crystal	space group	system	theory	remark	result
In₂IrBa	#160	germanium-for-indium substitution (Ge_In) (site 2 of 2), 1-in-16 replacement	PET-OMAD-S (machine-learned potential)	-	substitutional energy -0.21 eV
Hg₂Ba₄AsP₃	#8	-	GGA-PBEsol	-	ΔE_mix vs. Cmc21 Ba₂HgAs₂ and Cmc21 Ba₂HgP₂ -2.304 meV/atom
In₈NiMg₂	#123	-	GGA-PBEsol	-	DOS within ~0.4 eV of E_F 0.416 states/eV per atom
CuYS₂	#62	arsenic-for-sulfur substitution (As_S) (4-fold site), 1-in-16 replacement	WC	doubtful: it includes the strain energy of another functional's geometry	substitutional energy 2.99 eV
TlAgNa₂F₆	#146	neutral sodium vacancy (V_Na) (site 2 of 2), supercell size: 30 atoms, reference: pure elements	AM05	doubtful: it includes the strain energy of another functional's geometry	formation energy E_f 4.73 eV
delafossite AgAlO2	R-3m	-	r²SCAN	-	median energy of optical transitions 5.370 eV
PdV₄	#69	-	PET-OMat-S (machine-learned potential)	-	V/N 13.8 Å³ per atom
Au3In5Sb	Imm2	-	r2SCAN+D3(BJ)	-	DOS within ~0.2 eV of E_F 0.299 states/eV per atom
V₂NiCuO₇	#9	-	r²SCAN	-	elastic-constant Debye temperature T_D 413.7 K
CoLiC₄O₄	#215	-	DFT-LDA	-	calculated widest gap in the density of states around E_F 4.018 eV; calculated energy gap between occupied and unoccupied states 4.018 eV
PtNi2	I41/amd	(001) surface, 22.0 Å film	GGA-PBEsol	-	work function φ 5.41 eV
HfBe₂	#191	niobium-for-hafnium substitution (Nb_Hf), 1-in-12 replacement	MS-PBEl	-	DOS within ~0.4 eV of E_F 0.532 states/eV per atom
Sn₃Ge₈Si	#25	indium-for-tin substitution (In_Sn) (next to 2 Si and 2 Sn), 1-in-12 replacement	BEEF-vdW	doubtful: it includes the strain energy of another functional's geometry	substitutional energy 0.10 eV
Nb4Ru5Zn	P4/mmm	(110) surface, 4.4 Å film	r2SCAN+D3(BJ)-ATM	doubtful	DOS within ~0.2 eV of E_F 0.798 states/eV per atom
CoNbAs	#62	(010) surface plane, slab thickness = 7.4 Å	r²SCAN	-	work function φ 4.38 eV
Hf2ZrSnS8	C2/m	sheet, 3 layers	DFT-LDA	-	average electron effective mass 0.34 mₑ
Sc₂PBi	#166	-	r2SCAN+SOC	-	DOS within ~0.4 eV of E_F 0.354 states/eV per atom
Ru₃NbTaCa	#139	-	SevenNet-l3i5 (machine-learned potential)	-	V/N 17.4 Å³ per atom
Ga₂In₆TeSe₇	-	mercury-for-indium substitution (Hg_In) (site 3 of 6) in a sheet, 1-in-12 replacement	HSE	-	calculated widest gap in the density of states around E_F 1.356 eV; calculated energy gap between occupied and unoccupied states 0.553 eV; total spin moment m_s of the cell 1 μ_B; maximum spin magnetic moment on a single atom 0.118 μ_B
antifluorite Rb2O	Fm-3m	(110) surface, 14.2 Å film	DFT-LDA	-	E_surf 0.45 J m-2
AlPtW₄Nb₂	#6	-	vdW-DF	doubtful: it includes the strain energy of another functional's geometry	enthalpy of formation -0.07 eV per atom
Ga₂Ni₂ScLa	#164	(101̄0) surface plane, slab thickness = 11.0 Å	SOGGA	-	DOS within ~0.2 eV of E_F 0.889 states/eV per atom
CuFrO	#63	-	MS0	-	calculated minimum direct band gap 1.331 eV
VHfO₄	#14	-	CHGNet 0.3.0 (machine-learned potential)	without LO-TO splitting	maximum zone-center phonon frequency (no LO-TO splitting) 722 cm^-1